Simulation summary

formula  space group  system  theory  remark  result
hafnium zirconate  No. 7  C_O center, Hf2Zr2-coordinated O site (⟨d⟩ 2.19 Å), then after e⁻ capture a Hf2Zr2-coordinated O site (⟨d⟩ 2.19 Å), net magnetization 0 μB at charge +4, 1 μB at charge +3, charge +3 in a metastable form  DD-r2SCAN  it has rearranged away from the named sites; such values missed their lab check  vertical photoionization energy (electron release from charge +3) 3.05 eV
substitutional Si on the Ti site in amorphous TiSi  -  averaged over sites  PBEsol on r2SCAN geometries  not checked against measurements; a learned potential made the glass; some hops differ from the host atom's; only 2 sites gave a value; sites were chosen for an easy hop of the host's atom  binding energy to a neighbouring Ti vacancy (positive if they attract) -0.31 eV; activation energy of the vacancy hop relative to Ti's own (barrier difference less binding) -0.40 eV
intermediate minimum along the reaction coordinate for Si–Ge scission by HF in the water-solvated SiGe model cluster Si(GeH3)(OH)2-GeH3  -  1 further explicit water, etchant at 1 mol/L, associative path; at this point: adduct  ωB97M-V/SMD//B3LYP-D4  -  Si-Ge Wiberg bond order (bond to the leaving group) 0.91; intrinsic atomic orbital charge on the central Si 1.22 e; intrinsic atomic orbital charge on the leaving Ge 0.16 e; Si-F Wiberg bond order (new bond) 0.44
hexagonal lanthanum(III) oxide  No. 164  Mn_La center, charge +2, spin 1, about C3v symmetry, nucleus: O with 1 Mn at 1.68 Å and 3 La at 2.72 to 2.85 Å, 1.68 Å from the atom with the most spin, mean of 3 alike  hybrid DFT (HSE06)  -  net p spin on the atom (in its PAW sphere) 0.017 electrons
zirconium(IV) silicate  No. 141  N_O–V_O pair, charge 0, spin 1/2, about Cs symmetry, nucleus: Zr with 7 O at 2.06 to 2.24 Å, 3.76 Å from the atom with the most spin  DD-PBE0 on HSE06 geometries  this charge is never the stable one; the isotropic part is numerically unsure by about 3 MHz; the isotropic part lacks core polarization  isotropic ⁹¹Zr hyperfine coupling a -22.3 MHz
amorphous mixed oxide of indium, gallium and zinc in the atomic proportions 2:1:1  -  Zn atom (bonded to 5 O and 1 H; to 5 O without the defect; 2.12 Å from the defect) at an O vacancy with one H 2.1 Å away (charge -1; as H on metal; the missing O was bonded to 2 Ga and 1 Zn; the metals nearest to the vacant site are Ga at 1.6 Å, Zn at 1.9 Å, Ga at 1.9 Å, Ga at 2.7 Å and Zn at 3.4 Å)  DFT (r2SCAN)  not checked against measurements; a learned potential made the glass; it may ionize in a larger cell; metals trap two of the electrons, and in HSE06 such forms are almost never as stable as charge +1; without the cell's charged background, about 0.2 eV higher per unit of positive charge; with the core hole its sign may differ  initial-state Zn 1s binding-energy shift (relative to its element's mean in the defect-free film) -0.01 eV; initial-state Zn 1s binding-energy shift (relative to the same atom without the defect) -0.16 eV
rhombohedral LaAlO3  R-3c  Ag on Al's site  DFT (r2SCAN)  the spin is unsure  unpaired electrons (charge +2) 0.0; unpaired electrons (charge +1) 1; unpaired electrons (charge 0) 2; unpaired electrons (charge -1) 1; unpaired electrons (charge -2) 0.0; local moment on the Ag atom (charge +1, in its PAW sphere) 0.35 μB
amorphous ternary oxide containing indium and zinc in a mole ratio of 1 to 1  -  O atom (neighbours Zn at 1.94 Å (which has 4 O), Zn at 2.04 Å (4 O), In at 2.17 Å (6 O), In at 2.45 Å (4 O); 3.85 Å from the defect) at an O vacancy (charge 0; the missing O was bonded to 1 In and 2 Zn; nearest metals Zn at 1.7 Å, In at 1.8 Å, Zn at 2.3 Å, Zn at 3.4 Å and Zn at 3.5 Å), 1 eV smearing, energy calibration from the experimental ZnO peak position  LAK with a full core hole on r2SCAN geometries  such values missed their lab check; a learned potential made the glass; the structure isn't a minimum in HSE06  onset of the O K-edge absorption (where the cross-section reaches 0.25 Mb) 531.52 eV; centroid of the O K-edge absorption (over 528 to 548 eV) 538.19 eV; peak energy of the O K-edge absorption (the only peak) 534.4 eV
RuF5(ads) → RuF4(ads) + F(ads) on Al-terminated RuAl(100), CH3CH(CH2)CH3-precovered at 2.8 nm⁻²  -  A = 1.07 nm²  r2SCAN+rVV10//rev-vdW-DF2  the same calculation in rev-vdW-DF2 missed its lab check on clean surfaces' barriers; any barrier to entering the layer is left out  energy of the transition state relative to the gas-phase reactant -8.10 eV
3C-carborundum  No. 216  N_i center, total spin moment of 0 μB in the +1 charge state and 1 μB in the 0 charge state  HISS  the spin is unsure; this method missed its lab check  transition level above valence band (+1/0) 1.28 eV; transition level below conduction band (+1/0) 1.47 eV
amorphous In-Ga oxide (In:Ga = 2:1)  -  Ga atom (bonded to 4 O; 2.73 Å from the defect) at an O vacancy (charge +2; the missing O was bonded to 2 In and 1 Ga; nearest metals Ga at 2.0 Å, In at 2.3 Å, In at 2.5 Å, Ga at 2.7 Å and In at 3.0 Å)  DFT (r2SCAN)  not checked against measurements; a learned potential made the glass; without the cell's charged background, about 0.2 eV higher per unit of positive charge; with the core hole its sign may differ  initial-state Ga 1s binding-energy shift (relative to its element's mean in the defect-free film) 0.07 eV; initial-state Ga 1s binding-energy shift (relative to the same atom without the defect) 0.02 eV
freestanding (001)-oriented Hf0.5Zr0.5O2 thin film 6 cation layers thick, cut from the ferroelectric orthorhombic Pca2_1 phase  -  polar axis c, Hf and Zr in alternate planes, 1×2 cell, with 2 × (OH⁻ added on the positive face and H⁺ added on the negative face), doped with 1 Ta for Hf and 1 N for O per 53 Å² cell, dopants in the middle layers  r2SCAN on r2SCAN+rVV10 geometries  not checked against measurements; sensitive to the arrangement of H; its sign can depend on which middle layer the dopants took  change on doping in the vacuum-level step (polarization's positive face minus polarization's negative face) -0.06 eV